Compound & Method & Remark & Result \\
\hline
amorphous In$_2$O$_3$–GeO$_2$–WO$_3$ (34.2 mol% In$_2$O$_3$, 38.9 mol% GeO$_2$, 26.8 mol% WO$_3$) & r2SCAN with HSE06's shift & a learned potential made the glass & calculated Tauc band gap 3.72 eV; refractive index at 633 nm 1.981 \\
amorphous Si75B15Al10 oxide & r2SCAN+rVV10 & a learned potential made the glass & mass density 2.194 g/cm³; Young's modulus 58.8 GPa; average cation coordination number 3.86; average bond distance 1.604 Å; formation energy per atom (E$_{form}$) -2.90 eV per atom \\
Fe$_{75}$Co$_{13}$B$_7$Hf$_5$ glass & r2SCAN meta-GGA & a learned potential made the glass & mass density 8.279 g/cm³; mean coordination 12.4; average bond distance 2.565 Å; formation energy per atom (E$_{form}$) 0.0604 eV per atom \\
amorphous Ta50Bi30Nb20 oxide & r2SCAN+rVV10 & a learned potential made the glass & mass density 7.348 g/cm³; Young's modulus 71.8 GPa; average cation coordination number 5.78; average bond distance 2.081 Å; formation energy per atom (E$_{form}$) -2.61 eV per atom \\
amorphous Hf$_{0.95}$Al$_{0.05}$O$_{0.79}$N$_{0.79}$ & r2SCAN with HSE06's shift & a learned potential made the glass & calculated Tauc band gap 3.24 eV; refractive index at 633 nm 2.455 \\
amorphous Se$_{45}$Te$_{44}$Sn$_{11}$ & r2SCAN with HSE06's shift & a learned potential made the glass; this method failed a lab check: Tauc gap, between like materials & calculated Tauc band gap 0.810 eV \\
amorphous Zr$_{0.5}$La$_{0.29}$Hf$_{0.21}$O$_{0.85}$N$_{0.67}$ & r2SCAN meta-GGA & a learned potential made the glass & static dielectric constant 28.3 \\
amorphous SiO$_2$-B$_2$O$_3$-CaO (molar ratio 86.5:8.1:5.4) & r2SCAN with HSE06's shift & a learned potential made the glass & calculated Tauc band gap 7.27 eV; refractive index at 633 nm 1.489 \\
amorphous Si$_{0.77}$B$_{0.23}$O$_{0.79}$N$_{0.73}$ & r2SCAN meta-GGA & a learned potential made the glass & static dielectric constant 5.39 \\
amorphous Ta$_2$O$_5$–TiO$_2$ (40.8 mol% Ta$_2$O$_5$, 59.2 mol% TiO$_2$) & r2SCAN+rVV10 & a learned potential made the glass & mass density 6.353 g/cm³; Young's modulus 96.7 GPa; average cation coordination number 5.62; average bond distance 1.942 Å; formation energy per atom (E$_{form}$) -3.12 eV per atom \\
amorphous Ni83B17 & r2SCAN meta-GGA & a learned potential made the glass & mass density 8.555 g/cm³; mean coordination 12.0; average bond distance 2.390 Å; formation energy per atom (E$_{form}$) -0.0181 eV per atom \\
amorphous Ge$_{37}$Sb$_{33}$Se$_{30}$ & r2SCAN with HSE06's shift & a learned potential made the glass; this method failed a lab check: Tauc gap, between like materials & calculated Tauc band gap 0.322 eV \\
amorphous ZnO–GeO$_2$–WO$_3$–Al$_2$O$_3$ (51.3 mol% ZnO, 25.6 mol% GeO$_2$, 20.5 mol% WO$_3$, 2.6 mol% Al$_2$O$_3$) & r2SCAN with HSE06's shift & a learned potential made the glass & calculated Tauc band gap 4.11 eV; refractive index at 633 nm 1.854 \\
amorphous SiO$_2$–B$_2$O$_3$–P$_2$O$_5$ (80.2 mol% SiO$_2$, 13.8 mol% B$_2$O$_3$, 6 mol% P$_2$O$_5$) & r2SCAN+rVV10 & a learned potential made the glass & mass density 2.151 g/cm³; Young's modulus 49.8 GPa; average cation coordination number 3.78; average bond distance 1.565 Å; formation energy per atom (E$_{form}$) -2.79 eV per atom \\
amorphous Al$_{0.5}$Si$_{0.5}$O$_{0.99}$N$_{0.51}$ & r2SCAN+rVV10 & a learned potential made the glass & mass density 2.877 g/cm³; Young's modulus 152 GPa; average cation coordination number 4.21; average bond distance 1.764 Å; formation energy per atom (E$_{form}$) -2.37 eV per atom \\
amorphous As$_{44}$Se$_{37}$S$_{13}$Ge$_6$ & r2SCAN+rVV10 & a learned potential made the glass & mass density 4.130 g/cm³; Young's modulus 16.2 GPa; mean coordination 2.56; average bond distance 2.402 Å; formation energy per atom (E$_{form}$) -0.0468 eV per atom \\
amorphous SiO$_2$–B$_2$O$_3$–Li$_2$O (64.9 mol% SiO$_2$, 18.2 mol% B$_2$O$_3$, 16.9 mol% Li$_2$O) & r2SCAN with HSE06's shift & a learned potential made the glass & calculated Tauc band gap 7.19 eV; refractive index at 633 nm 1.497 \\
amorphous Ge$_{30}$S$_{50}$Se$_{20}$ & r2SCAN+rVV10 & a learned potential made the glass & mass density 3.106 g/cm³; Young's modulus 14.9 GPa; mean coordination 2.60; average bond distance 2.268 Å; formation energy per atom (E$_{form}$) -0.233 eV per atom \\
amorphous Si$_{0.57}$Al$_{0.3}$Y$_{0.13}$O$_{1.09}$N$_{0.47}$ & r2SCAN+rVV10 & a learned potential made the glass & mass density 3.111 g/cm³; Young's modulus 129 GPa; average cation coordination number 4.36; average bond distance 1.840 Å; formation energy per atom (E$_{form}$) -2.52 eV per atom \\
amorphous Bi$_2$O$_3$–ZrO$_2$ (33.3 mol% Bi$_2$O$_3$, 66.7 mol% ZrO$_2$) & r2SCAN with HSE06's shift & a learned potential made the glass & calculated Tauc band gap 3.58 eV \\
amorphous Si$_{0.69}$Zr$_{0.24}$B$_{0.07}$O$_{1.2}$N$_{0.51}$ & r2SCAN meta-GGA & a learned potential made the glass & static dielectric constant 8.03 \\
amorphous La$_2$O$_3$–Nb$_2$O$_5$ (60 mol% La$_2$O$_3$, 40 mol% Nb$_2$O$_5$) & r2SCAN+rVV10 & a learned potential made the glass & mass density 5.620 g/cm³; Young's modulus 72.5 GPa; average cation coordination number 6.49; average bond distance 2.309 Å; formation energy per atom (E$_{form}$) -3.44 eV per atom \\
amorphous S$_{50}$Sb$_{34}$Ge$_{16}$ & r2SCAN+rVV10 & a learned potential made the glass & mass density 4.121 g/cm³; Young's modulus 24.3 GPa; mean coordination 2.70; average bond distance 2.483 Å; formation energy per atom (E$_{form}$) -0.162 eV per atom \\
amorphous C$_{65}$B$_{30}$N$_5$ (mass density 2.849 g cm⁻³) & r2SCAN+rVV10 & a learned potential made the glass & Young's modulus 493 GPa; mean coordination 3.77; average bond distance 1.559 Å; formation energy per atom (E$_{form}$) 0.374 eV per atom; p 9.4 GPa \\
amorphous As41Ge20Te39 & r2SCAN+rVV10 & a learned potential made the glass & mass density 5.166 g/cm³; Young's modulus 23.4 GPa; mean coordination 2.84; average bond distance 2.579 Å; formation energy per atom (E$_{form}$) 0.0898 eV per atom \\
amorphous S$_{73}$Ge$_{19}$Sb$_8$ & HSE06 hybrid DFT & a learned potential made the glass & calculated band gap excluding tail states 3.06 eV \\
amorphous Te$_{43}$Ge$_{32}$Se$_{25}$ & r2SCAN meta-GGA & a learned potential made the glass & static dielectric constant 17.8 \\
amorphous SiO$_2$–Al$_2$O$_3$ (73.4 mol% SiO$_2$, 26.6 mol% Al$_2$O$_3$) & r2SCAN+rVV10 & a learned potential made the glass & mass density 2.414 g/cm³; Young's modulus 80.9 GPa; average cation coordination number 4.09; average bond distance 1.689 Å; formation energy per atom (E$_{form}$) -3.02 eV per atom \\
amorphous SiO$_2$-K$_2$O (molar ratio 93.6:6.4) & r2SCAN meta-GGA & a learned potential made the glass & static dielectric constant 4.53 \\
amorphous Te$_{44}$Se$_{32}$Ge$_{24}$ & r2SCAN+rVV10 & a learned potential made the glass & mass density 4.914 g/cm³; Young's modulus 17.8 GPa; mean coordination 2.55; average bond distance 2.551 Å; formation energy per atom (E$_{form}$) -0.0485 eV per atom \\
amorphous SiO$_2$–CaO–B$_2$O$_3$–Al$_2$O$_3$ (49.4 mol% SiO$_2$, 30.1 mol% CaO, 11.4 mol% B$_2$O$_3$, 9 mol% Al$_2$O$_3$) & r2SCAN+rVV10 & a learned potential made the glass & mass density 2.570 g/cm³; Young's modulus 59.5 GPa; average cation coordination number 4.42; average bond distance 1.894 Å; formation energy per atom (E$_{form}$) -3.04 eV per atom \\
amorphous B$_{0.37}$Si$_{0.32}$Y$_{0.31}$O$_{0.66}$N$_{0.66}$ & r2SCAN+rVV10 & a learned potential made the glass & mass density 3.532 g/cm³; Young's modulus 110 GPa; average cation coordination number 4.37; average bond distance 1.945 Å; formation energy per atom (E$_{form}$) -2.16 eV per atom \\